CdCu<sub>2</sub>Y<sub>2</sub> [P4/mbm] was studied in r2SCAN, for the best-conducting or the mean polarisation, where its energy of the lowest-lying plasmon mode for the most conducting or the mean polarization equals 12.83 eV. dibismuth tetroxide [P4<sub>2</sub>/mnm] was studied in r2SCAN, for the best-conducting or the mean polarisation, where its energy of the lowest-lying plasmon mode for the most conducting or the mean polarization equals 1.54 eV. Within PBEsol, for the best-conducting or the mean polarisation, InSn4 [Cmmm] (wavelength: 532, thickness: 10) is found to have an energy of the lowest-lying plasmon mode for the most conducting or the mean polarization of 12.95 eV. Nb<sub>3</sub>CaBa<sub>2</sub>O<sub>9</sub> [P-3m1] was studied in r2SCAN, for the best-conducting or the mean polarisation, where its energy of the lowest-lying plasmon mode for the most conducting or the mean polarization equals 2.10 eV. Cu<sub>3</sub>Ba<sub>2</sub>KP<sub>3</sub> [P-6m2] was studied in r2SCAN+rVV10, for the best-conducting or the mean polarisation, where its energy of the lowest-lying plasmon mode for the most conducting or the mean polarization equals 1.38 eV. Within PBEsol, for the best-conducting or the mean polarisation, GaCu<sub>2</sub>Sr [R-3m] (wavelength: 633, thickness: 10) is found to have an energy of the lowest-lying plasmon mode for the most conducting or the mean polarization of 3.04 eV. NiCaAs [P6<sub>3</sub>/mmc] was studied in r2SCAN, for the best-conducting or the mean polarisation, where its energy of the lowest-lying plasmon mode for the most conducting or the mean polarization equals 2.96 eV. Ta<sub>2</sub>BSe<sub>2</sub> [P-3m1] (wavelength: 633, thickness: 10) was studied in PBE, for the best-conducting or the mean polarisation, where its energy of the lowest-lying plasmon mode for the most conducting or the mean polarization equals 19.75 eV. Within r2SCAN+rVV10, for the best-conducting or the mean polarisation, RhSc<sub>6</sub>Te<sub>2</sub> [P-62m] (remark: above a zero of ε1 at 0.95 eV that is too damped to count) is found to have an energy of the lowest-lying plasmon mode for the most conducting or the mean polarization of 15.32 eV. Within r2SCAN+rVV10, for the best-conducting or the mean polarisation, Hf3InN [Cmcm] is found to have an energy of the lowest-lying plasmon mode for the most conducting or the mean polarization of 15.96 eV. 1T-palladium diselenide (wavelength: 633, thickness: 10) was studied in r2SCAN, for the best-conducting or the mean polarisation, where its energy of the lowest-lying plasmon mode for the most conducting or the mean polarization equals 5.71 eV. Within r2SCAN, for the best-conducting or the mean polarisation, Zr<sub>3</sub>ScS<sub>6</sub> [C2/m] is found to have an energy of the lowest-lying plasmon mode for the most conducting or the mean polarization of 19.99 eV. Hf<sub>4</sub>N<sub>5</sub> [I4/m] was studied in r2SCAN, for the best-conducting or the mean polarisation, where its energy of the lowest-lying plasmon mode for the most conducting or the mean polarization equals 1.58 eV. ScYSCl<sub>2</sub> [P3m1] was studied in r2SCAN+rVV10, for the best-conducting or the mean polarisation, where its energy of the lowest-lying plasmon mode for the most conducting or the mean polarization equals 3.09 eV. Within r2SCAN, for the best-conducting or the mean polarisation, Cu<sub>2</sub>SrSi<sub>2</sub> [I4/mmm] is found to have an energy of the lowest-lying plasmon mode for the most conducting or the mean polarization of 14.39 eV. MgLiGe [Pmmn] (wavelength: 250, thickness: 10) was studied in PBEsol, for the best-conducting or the mean polarisation (remark: above a zero of ε1 at 1.93 eV that is too damped to count), where its energy of the lowest-lying plasmon mode for the most conducting or the mean polarization equals 13.67 eV. SrZn2 [Imma] (wavelength: 633, thickness: 10) was studied in PBEsol, for the best-conducting or the mean polarisation, where its energy of the lowest-lying plasmon mode for the most conducting or the mean polarization equals 10.46 eV. InHg<sub>2</sub>Mg<sub>2</sub> [I4mm] was studied in r2SCAN, for the best-conducting or the mean polarisation, where its energy of the lowest-lying plasmon mode for the most conducting or the mean polarization equals 10.07 eV. Cu<sub>4</sub>KAs [Cmcm] was studied in r2SCAN+rVV10, for the best-conducting or the mean polarisation, where its energy of the lowest-lying plasmon mode for the most conducting or the mean polarization equals 12.74 eV. Within PBE, for the best-conducting or the mean polarisation, TaSb2 [C2/m] (wavelength: 633, thickness: 10) is found to have an energy of the lowest-lying plasmon mode for the most conducting or the mean polarization of 17.48 eV. Within PBEsol, for the best-conducting or the mean polarisation, MgCu2Al [Fm-3m] (wavelength: 250, thickness: 10) (remark: above a zero of ε1 at 1.47 eV that is too damped to count) is found to have an energy of the lowest-lying plasmon mode for the most conducting or the mean polarization of 14.41 eV. Within r2SCAN, for the best-conducting or the mean polarisation, Mo<sub>5</sub>Nb [P-3m1] (wavelength: 633, thickness: 10) (remark: above a zero of ε1 at 1.99 eV that is too damped to count) is found to have an energy of the lowest-lying plasmon mode for the most conducting or the mean polarization of 11.19 eV. Within r2SCAN, for the best-conducting or the mean polarisation, B2 RhHf (remark: above a zero of ε1 at 2.21 eV that is too damped to count) is found to have an energy of the lowest-lying plasmon mode for the most conducting or the mean polarization of 12.24 eV. Within r2SCAN+rVV10, for the best-conducting or the mean polarisation, 3R-Nb<sub>2</sub>CS<sub>2</sub> is found to have an energy of the lowest-lying plasmon mode for the most conducting or the mean polarization of 22.16 eV. ZrSiP [Pnma] (wavelength: 633, thickness: 10) was studied in PBEsol, for the best-conducting or the mean polarisation, where its energy of the lowest-lying plasmon mode for the most conducting or the mean polarization equals 18.78 eV. Within r2SCAN, for the best-conducting or the mean polarisation, Rh<sub>2</sub>Ba<sub>2</sub>I [P6<sub>3</sub>/mmc] is found to have an energy of the lowest-lying plasmon mode for the most conducting or the mean polarization of 10.13 eV. Within PBEsol, for the best-conducting or the mean polarisation, Pd3CuIn2 [P-3m1] (wavelength: 633, thickness: 10) (remark: above a zero of ε1 at 2.87 eV that is too damped to count) is found to have an energy of the lowest-lying plasmon mode for the most conducting or the mean polarization of 11.44 eV. Sn<sub>2</sub>In<sub>2</sub>K [I4/mmm] was studied in r2SCAN, for the best-conducting or the mean polarisation (remark: above a zero of ε1 at 2.03 eV that is too damped to count), where its energy of the lowest-lying plasmon mode for the most conducting or the mean polarization equals 10.92 eV. Within r2SCAN+rVV10, for the best-conducting or the mean polarisation, Ca2Tl8N [P-3m1] (wavelength: 633, thickness: 10) is found to have an energy of the lowest-lying plasmon mode for the most conducting or the mean polarization of 10.31 eV. BiScLi<sub>2</sub> [Fm-3m] (wavelength: 300, thickness: 10) was studied in PBEsol, for the best-conducting or the mean polarisation (remark: above a zero of ε1 at 2.28 eV that is too damped to count), where its energy of the lowest-lying plasmon mode for the most conducting or the mean polarization equals 13.25 eV. RuZrB<sub>3</sub> [Cmcm] (wavelength: 450, thickness: 10) was studied in PBEsol, for the best-conducting or the mean polarisation, where its energy of the lowest-lying plasmon mode for the most conducting or the mean polarization equals 21.81 eV. Within PBEsol, for the best-conducting or the mean polarisation, CaCu3Ga2 [Cmmm] (wavelength: 555, thickness: 10) (remark: above a zero of ε1 at 1.98 eV that is too damped to count) is found to have an energy of the lowest-lying plasmon mode for the most conducting or the mean polarization of 13.19 eV.